Calculations on SrZnO$_{2}$ (Pnma) with ensemble Monte Carlo (on r2SCAN's valleys corrected by HSE06) yield a fall of the electrons' velocity between the field of its maximum and twice that field of 30 %, a maximum drift velocity of electrons of 2.00 10⁷ cm/s, a field at which electrons reach 90% of their maximum velocity of 340 kV/cm, an electron mobility along the field by Monte Carlo of 140 cm²/(V s), a field at the electrons' peak velocity of 460 kV/cm and a mean energy of electrons at 300 kV/cm of 0.133 eV.